Calculated properties

| crystal | space group | case | functional | remark | result |
|---|---|---|---|---|---|
| baddeleyite-type HfO2 | - | Ti–N defect pair (Ti_Hf–N_i), charge +2, spin 1/2, about C1 symmetry, nucleus: O with 1 N at 1.35 Å, 1 Ti at 2.18 Å and 2 Hf at 2.30 to 2.43 Å, 1.35 Å from the atom with the most spin | r2SCAN on HSE06 geometries | - | quadrupole coupling eQVzz/h of ¹⁷O -11.1 MHz; net spin on the atom (in its Voronoi cell) 0.135 electrons |
| MgO | No. 225 | Sc–H defect pair (Sc_Mg–H_i), charge +1, spin 1/2, about C3v symmetry, nucleus: O with 1 H at 1.98 Å, 5 Mg at 2.08 to 2.23 Å and 1 Sc at 2.13 Å, 1.98 Å from the atom with the most spin, mean of 3 alike | r2SCAN on HSE06 geometries | this charge is never the stable one | quadrupole coupling eQVzz/h of ¹⁷O 0.45 MHz; net spin on the atom (in its Voronoi cell) 0.098 electrons |
| anatase TiO2 | No. 141 | vanadium substituting for Ti, charge -1, spin 1, about C2v symmetry, nucleus: O with 2 Ti at 1.88 to 1.95 Å and 1 V at 1.97 Å, 1.97 Å from the atom with the most spin, mean of 2 alike | HSE | the sign means little, as η is near 1 | quadrupole coupling eQVzz/h of ¹⁷O -1.26 MHz; field-gradient asymmetry η 0.93 |
| ordered Hf0.5Zr0.5O2 | No. 7 | C–C defect pair (C_O–C_O), polar orthorhombic phase, Hf and Zr in alternate (001) planes, charge +1, spin 1/2, on the O site with 2 Hf and 2 Zr at a mean 2.19 Å and the O site with 2 Hf and 2 Zr at a mean 2.19 Å, about C1 symmetry, nucleus: O with 2 Hf at 2.11 to 2.24 Å and 2 Zr at 2.12 to 2.37 Å, 3.5 Å from the atom with the most spin | r2SCAN on HSE06 geometries | this charge is never the stable one | quadrupole coupling eQVzz/h of ¹⁷O -1.23 MHz; net spin on the atom (in its Voronoi cell) 0.027 electrons |
| hafnon (HfSiO4) | - | F–P defect pair (F_O–P_Si), charge -1, spin 1/2, about C1 symmetry, nucleus: O with 1 P at 1.78 Å and 2 Hf at 2.04 to 2.08 Å, 1.78 Å from the atom with the most spin | DD-PBE0 on HSE06 geometries | this charge is never the stable one; the sign means little, as η is near 1 | quadrupole coupling eQVzz/h of ¹⁷O -3.02 MHz |
| rutile GeO2 | No. 136 | N–vacancy defect pair (N_O–Va_O), charge 0, spin 1/2, about C2v symmetry, nucleus: O with 3 Ge at 1.87 to 1.93 Å, 1.87 Å from the atom with the most spin, mean of 4 alike | r2SCAN on HSE06 geometries | this charge is never the stable one | quadrupole coupling eQVzz/h of ¹⁷O 7.52 MHz; net spin on the atom (in its Voronoi cell) 0.042 electrons |
| wurtzite ZnO | No. 186 | Cu–Li defect pair (Cu_Zn–Li_Zn), charge -1, spin 1/2, about Cs symmetry, nucleus: O with 3 Zn at 1.96 to 1.97 Å and 1 Cu at 2.01 Å, 2.01 Å from the atom with the most spin, mean of 2 alike | r2SCAN on HSE06 geometries | the sign means little, as η is near 1 | quadrupole coupling eQVzz/h of ¹⁷O 0.68 MHz |
| beta-Ga2O3 | - | C–Fe defect pair (C_O–Fe_Ga), charge +3, spin 2, on the Ga site with 6 O at a mean 2.00 Å and the O site with 3 Ga at a mean 1.87 Å, about Cs symmetry, nucleus: O with 3 Ga at 1.93 to 2.03 Å and 1 Fe at 1.97 Å, 1.97 Å from the atom with the most spin, mean of 2 alike | PBEsol on HSE06 geometries | the sign means little, as η is near 1 | quadrupole coupling eQVzz/h of ¹⁷O -1.47 MHz |
| bixbyite In2O3 | Ia-3 | Os on In's site, charge +1, spin 1, on the In site with 6 O at a mean 2.18 Å, about Ci symmetry, nucleus: O with 1 Os at 2.05 Å and 3 In at 2.19 to 2.26 Å, 2.05 Å from the atom with the most spin, mean of 2 alike | r2SCAN on HSE06 geometries | - | quadrupole coupling eQVzz/h of ¹⁷O -3.18 MHz; net spin on the atom (in its Voronoi cell) 0.041 electrons |
| alpha-Al2O3 | R-3c | Os on Al's site, charge +1, spin 1, about C1 symmetry, nucleus: O with 3 Al at 1.85 to 2.00 Å and 1 Os at 1.99 Å, 1.99 Å from the atom with the most spin | PBEsol on HSE06 geometries | not fully relaxed; the sign means little, as η is near 1 | quadrupole coupling eQVzz/h of ¹⁷O 3.70 MHz |
| baddeleyite (ZrO2) | - | C–Ge defect pair (C_O–Ge_Zr), charge +1, spin 1/2, on the O site with 4 Zr at a mean 2.21 Å, about C1 symmetry, nucleus: O with 3 Zr at 2.01 to 2.16 Å, 3.11 Å from the atom with the most spin | PBEsol on HSE06 geometries | this charge is never the stable one; the sign means little, as η is near 1 | quadrupole coupling eQVzz/h of ¹⁷O 0.23 MHz |
| zircon (ZrSiO4) | - | vacant O site (Va_O), charge +1, spin 1/2, about Cs symmetry, nucleus: O with 1 Si at 1.66 Å and 2 Zr at 2.16 to 2.27 Å, 3.92 Å from the atom with the most spin | PBEsol on HSE06 geometries | this charge is never the stable one; the sign means little, as η is near 1 | quadrupole coupling eQVzz/h of ¹⁷O 3.28 MHz |
| alpha-quartz SiO2 | - | Hf–Hf defect pair (Hf_Si–Hf_Si), charge -1, spin 1/2, about C1 symmetry, nucleus: O with 2 Si at 1.61 to 1.62 Å, 3.57 Å from the atom with the most spin | r2SCAN on HSE06 geometries | - | quadrupole coupling eQVzz/h of ¹⁷O -5.01 MHz; net spin on the atom (in its Voronoi cell) 0.031 electrons |
| hexagonal La2O3 | P-3m1 | Zr on La's site, charge 0, spin 1/2, about Cs symmetry, nucleus: O with 1 Zr at 2.15 Å and 3 La at 2.32 to 2.37 Å, 2.15 Å from the atom with the most spin | PBEsol on HSE06 geometries | this charge is never the stable one; the sign means little, as η is near 1 | quadrupole coupling eQVzz/h of ¹⁷O -1.18 MHz |